With GGA-PBEsol, we obtain for SrTe3 in P-42_1m a lattice constant a of 7.764 Å, a lattice constant c of 4.144 Å, a density of 6.254 g/cm³, a mean distance to the nearest neighbour of 3.022 Å and a shortest distance between two atoms of 2.879 Å.

With HISS, we obtain for N(O) (next to 1 As and 3 H) in NaH4AsO5 in P2_1/m (5% N substitution) (remark: doubtful: the cell isn't fully relaxed) a calculated widest gap near the Fermi level of 4.080 eV, a calculated gap between filled and empty levels of 4.080 eV, a net spin moment of the cell of 1 μB and a largest spin moment on one atom of 0.599 μB.

Calculations on neutral He(i) in LiTl2FeF6 in Fm-3m (30-atom supercell) with HSE yield a calculated widest gap near the Fermi level of 3.625 eV, a calculated gap between filled and empty levels of 3.625 eV, a net spin moment of the cell of 15 μB and a largest spin moment on one atom of 4.263 μB.

Calculations on Pb2HgSnTe4 in P2/m with HSE (remark: doubtful: the cells may differ in a second way, such as a distortion that only some of them made, so their differences needn't come from the stated change) yield a calculated band gap of 0.00 eV.

With HSE, we obtain for Pt6Zn8Al in R-3 a density of states within about 0.4 eV of the Fermi level of 0.323 states/eV per atom.

With r²SCAN, we obtain for a (100) slab of Y2Sb in I4/mmm (4.4-Å-thick slab) a density of states within about 0.2 eV of the Fermi level of 1.513 states/eV per atom.

Calculations on Hf4InC2As in P-6m2 with GGA-PBEsol yield a density of states within about 0.4 eV of the Fermi level of 0.392 states/eV per atom.

Calculations on SrCa8Bi6 in R-3 with HISS+SOC yield a calculated band gap of 0.87 eV.

With PET-MAD-S 1.6 (machine-learned potential), we obtain for the (10-10) surface of Sr2Cu3Al6 in P-62m (6.7 Å film) a surface energy of 0.97 J/m2.

With PET-OMat-S (machine-learned potential), we obtain for Sn substituting for In (next to 3 Cu, 3 In and 8 Ni) in Ni5Cu3In4 in P3m1 (1 in 12) a substitution energy of -0.14 eV.

Calculations on a (110) slab of K2MnH6 in Fm-3m (8.6-Å-thick slab) with HSE yield an electron affinity of 2.21 eV.

Calculations on a (110) slab of anatase-type ZrO2 in I4_1/amd (5.7-Å-thick slab) with DFT-LDA yield an ionization potential of 7.03 eV.

Calculations on AuZn4Ga in P4/mmm with HISS yield a density of states within about 0.4 eV of the Fermi level of 0.168 states/eV per atom.

Calculations on Ba(Rb) in ordered Rb0.5K0.5C in Pnma (1/8 substitution) with r2SCAN+rVV10 yield a net spin moment of the cell of 1 μB and a largest spin moment on one atom of 0.136 μB.

With DFT-LDA, we obtain for Co(Cu) in LaCu2Al3 in P6/mmm (1/18 substitution) a density of states within about 0.4 eV of the Fermi level of 0.370 states/eV per atom.

With r²SCAN, we obtain for In(Pb) in PbTi3O7 in P2_1/m (1/4 substitution) a largest spin moment on one atom of 0.145 μB.

Calculations on a (101) slab of La2Ni2Ag in P4/mbm (11.8-Å-thick slab) with HISS (remark: doubtful: it includes the strain energy of another functional's geometry) yield a surface energy of 1.10 J/m2.

Calculations on neutral V(Rh) in Ca2RhAl3 in R-3m (24-atom supercell, elemental reference states) with r²SCAN yield a formation energy of 2.49 eV.

Calculations on Si(Ga) (11-fold site) in TiIrGa5 in P4/mmm (10% Si substitution) with optPBE-vdW yield a density of states within about 0.4 eV of the Fermi level of 0.484 states/eV per atom.

With GGA-PBEsol, we obtain for Ni2Cu in I4_1/amd a volume of 10.7 Å³/atom.

With rVV10, we obtain for a nanosheet of MnSnS4 in P2/m (thickness of 2 layers) a cleavage energy of 0.43 J/m2.

Calculations on a film, in (10-11) orientation, of Fe4Ni (film thickness ~8 Å, {733}-oriented with respect to the parent cubic axes) with GGA-PBEsol yield a work function of 4.45 eV.

Calculations on neutral V(As) in KNa2Au3As2 in R-3m (32-atom supercell) with r2SCAN+rVV10 yield a calculated widest gap near the Fermi level of 0.456 eV and a calculated gap between filled and empty levels of 0.000 eV.

Calculations on a (010) slab of Ta3Mo in P2_1/m (9.2-Å-thick slab) with rev-vdW-DF2 (remark: doubtful: it includes the strain energy of another functional's geometry) yield a surface energy of 2.83 J/m2.